## Si–Si bond cleavage by water in the Si cluster model Si(SiH$_{3}$)F$_{2}$-SiH$_{3}$ in the aqueous phase, in neat water with 4 additional explicit waters, associative route
ωB97M-V/C-PCM//B3LYP-D4 results
remark: this method missed its lab check; the change with temperature is unreliable
log10 of the Eyring rate per bond in s⁻¹ (80 °C, in pure water): -1.6
log10 of the Eyring rate per bond in s⁻¹ (160 °C, in pure water): -0.7

## aqueous cleavage of the Si-O bond of Si-OH at a bridgehead of the cage Si(OSiH2O)3SiH (a cluster model of SiO2) by water (helped by H3PO4), explicit solvation by 3 further H2O, 1 mol dm⁻³ etchant, by an associative mechanism
LC-ωPBE-D3(BJ)/SMD//B3LYP-D4 results
remark: this method missed its lab check; the change with temperature is unreliable
log10 of the Eyring rate per bond in s⁻¹ (80 °C, 1 mol/L of etchant): 0.2
log10 of the Eyring rate per bond in s⁻¹ (160 °C, 1 mol/L of etchant): 0.3

## Hf-O bond cleavage in the Hf(OH)$_{3}$-OAl(OH)$_{2}$(H$_{2}$O) cluster model of doped or mixed HfO$_{2}$ by H$_{3}$PO$_{4}$ in aqueous solution, 3 extra explicit H2O, [etchant] = 1 M, incoming ligand coordinates to the metal first
PBE0-D3(BJ)/SMD//B3LYP-D4 results
remark: this method missed its lab check; the change with temperature is unreliable; the metal has fewer neighbors than in many solids, so may react far more easily than its film; the metal may hold too few waters; ωB97M-V's barriers on metals are below measured ones; forms with a further bridge, which can be much lower, were left out
log10 of the Eyring rate per bond in s⁻¹ (80 °C, 1 mol/L of etchant): 6.9
log10 of the Eyring rate per bond in s⁻¹ (160 °C, 1 mol/L of etchant): 7.9

## aqueous cleavage of the Ge-O bond of Ge(SiH$_{3}$)$_{3}$-OH (a cluster model of SiGe) by OH⁻, explicit solvation by 3 further H2O, 1 mol dm⁻³ etchant, by an associative mechanism
r²SCAN-D4/SMD//B3LYP-D4 results
remark: this method missed its lab check; the change with temperature is unreliable
log10 of the Eyring rate per bond in s⁻¹ (80 °C, 1 mol/L of etchant): 7.5

## the aqueous oxidation of the Ge-Si bond of Ge(OH)3-SiH3 (a cluster model of SiGe) by H2O2 with F⁻, 3 further explicit waters, etchant at 1 mol/L, its parts already together, multistep oxidation
PBE0-D3(BJ)/SMD//B3LYP-D4 results
remark: this method missed its lab check; the change with temperature is unreliable; B3LYP-D4 and ωB97M-V disagree, so the saddle may be misplaced; ωB97M-V's barriers for Ge and SiGe are far above those from measured etch rates
log10 of the Eyring rate per bond in s⁻¹ (80 °C, 1 mol/L of preassociated etchant): 2.2

## HF$_{2}$⁻ attack on Si(SiH$_{3}$)$_{3}$–Cl (molecular model of silicon after a halogen etch) in water with rupture of the Si–Cl bond, explicit solvation by 6 further H2O, 1 mol dm⁻³ etchant, by an associative mechanism
ωB97M-V/C-PCM//B3LYP-D4 results
remark: this method missed its lab check; the change with temperature is unreliable; rough, as its top isn't a saddle
log10 of the Eyring rate per bond in s⁻¹ (80 °C, 1 mol/L of etchant): 3.5

## Si-Si bond scission of SiH$_{3}$-SiH$_{3}$ by water in aqueous solution (silicon cluster model), 2 additional explicit water molecules, pure water, direct pathway without an adduct
DLPNO-CCSD(T)/CBS//B3LYP-D4 plus ωB97M-V/SMD solvation results
remark: this method missed its lab check; the change with temperature is unreliable
log10 of the Eyring rate per bond in s⁻¹ (80 °C, in pure water): -12.1
log10 of the Eyring rate per bond in s⁻¹ (160 °C, in pure water): -8.9

## Si-Si oxidation step for Si in HCl/H$_{2}$O$_{2}$/H2O solution (cluster model: SiH$_{2}$(SiH$_{3}$)-SiH$_{3}$), 3 extra explicit H2O, preassociated etchant at 1 mol/L, concerted oxidation
LC-ωPBE-D3(BJ)/SMD//B3LYP-D4 results
remark: this method missed its lab check
log10 of the Eyring rate per bond in s⁻¹ (25 °C, 1 mol/L of preassociated etchant): -13.5

## the aqueous cleavage of the Y-O bond of YF2(H2O)-OY(OH)2(H2O) (a cluster model of Y2O3) by HF with H3O⁺, 3 further explicit waters, etchant at 1 mol/L, its parts already together, a path on which the metal first binds the new group
PBE0-D3(BJ)/SMD//B3LYP-D4 results
remark: this method missed its lab check; the change with temperature is unreliable; the metal has fewer neighbors than in many solids, so may react far more easily than its film; the metal may hold too few waters; ωB97M-V's barriers on metals are below measured ones; forms with a further bridge, which can be much lower, were left out
log10 of the Eyring rate per bond in s⁻¹ (80 °C, 1 mol/L of preassociated etchant): 7.1

## aqueous cleavage of the Ga-O bond of Ga(OH)2(H2O)-OIn(OH)2(H2O) (a cluster model of an oxide of In, Ga, Zn or Sn, such as IGZO or ITO) by HF2⁻, 3 extra explicit H2O, [etchant] = 1 M, incoming ligand coordinates to the metal first
ωB97M-V/C-PCM//B3LYP-D4 results
remark: this method missed its lab check; the change with temperature is unreliable; rough, as its top isn't a saddle; the metal has fewer neighbors than in many solids, so may react far more easily than its film; the metal may hold too few waters; ωB97M-V's barriers on metals are below measured ones; forms with a further bridge, which can be much lower, were left out
log10 of the Eyring rate per bond in s⁻¹ (80 °C, 1 mol/L of etchant): 8.1

## the aqueous oxidation of the Si-C bond of Si(OSiH3)2(OH)-CH3 (a cluster model of a low-k organosilicate) by H2O2, 3 further explicit waters, etchant at 1 mol/L, multistep oxidation
r²SCAN-D4/SMD//B3LYP-D4 results
remark: this method missed its lab check; the change with temperature is unreliable
log10 of the Eyring rate per bond in s⁻¹ (80 °C, 1 mol/L of etchant): -7.2

## the aqueous cleavage of the Si-N bond of SiH-NH at a corner of the cage Si4(NH)6, whose other corners bear H (a cluster model of silicon nitride) by water (helped by H3PO4), 3 further explicit waters, etchant at 1 mol/L, associative path
LC-ωPBE-D3(BJ)/SMD//B3LYP-D4 results
remark: this method missed its lab check; the change with temperature is unreliable; rough, as its top isn't a saddle; ωB97M-V's Si-N barriers are far below those from measured etch rates
log10 of the Eyring rate per bond in s⁻¹ (80 °C, 1 mol/L of etchant): 10.4
log10 of the Eyring rate per bond in s⁻¹ (160 °C, 1 mol/L of etchant): 9.9